{"compound": "Mo1 S2", "system": "nanosheet", "method": "r2SCAN", "IP [eV]": 6.11}
{"compound": "S2 Se2 Si1 Sn1", "system": "nanosheet, biaxially strained in plane by +1.5%", "method": "LDA", "remark": "doubtful", "IP [eV]": 6.16}
{"compound": "Sb3 Sc1 Se2 Te4", "system": "nanosheet, +4.8% in-plane uniaxial strain perpendicular to the shortest lattice vector", "method": "PBEsol", "remark": "doubtful", "IP [eV]": 5.00}
{"compound": "SnPt2Se6", "system": "sheet, on the lattice of SnPt2S6", "method": "HSE06", "IP [eV]": 5.67}
{"compound": "SnSSe", "system": "sheet, +3% biaxial strain in its plane", "method": "PBE", "IP [eV]": 6.23}
{"compound": "InGaSe2", "system": "sheet", "method": "PBE", "remark": "doubtful", "IP [eV]": 5.81}
{"compound": "In2SeS", "system": "sheet, -1.2% biaxial strain in its plane", "method": "PBEsol", "remark": "doubtful", "IP [eV]": 6.30}
{"compound": "MoTe2", "system": "sheet, +1.6% uniaxial strain in its plane, at right angles to a shortest lattice vector", "method": "HSE06@PBE", "IP [eV]": 4.99}
{"compound": "GeSb2Se2Te2", "system": "sheet, +2.25% uniaxial strain along a shortest lattice vector, other dimensions held", "method": "HSE06", "remark": "doubtful: the step to a band edge, which was taken from another method's bands, may not hold here", "IP [eV]": 5.98}
{"compound": "Mo1 S1 Te1", "system": "nanosheet, uniaxially strained by +2% along a shortest lattice vector, transverse dimensions unchanged", "method": "PBEsol+D3(BJ)", "remark": "doubtful", "IP [eV]": 5.92}
{"compound": "ZnGeBr6", "system": "sheet", "method": "r2SCAN", "IP [eV]": 7.28}
{"compound": "HgGeCl6", "system": "sheet", "method": "r2SCAN+rVV10", "IP [eV]": 7.81}
{"compound": "Bi3SbSe6", "system": "sheet", "method": "PBE0@PBE", "IP [eV]": 6.38}
{"compound": "Hf1 S4 Zr1", "system": "nanosheet, biaxially strained in plane by +2%", "method": "LDA", "IP [eV]": 6.66}
{"compound": "GeBi2Se2Te2", "system": "sheet", "method": "PBEsol", "remark": "doubtful", "IP [eV]": 5.82}
{"compound": "Sb4 Se3 Te3", "system": "nanosheet, biaxially strained in plane by +3%", "method": "PBE", "IP [eV]": 5.29}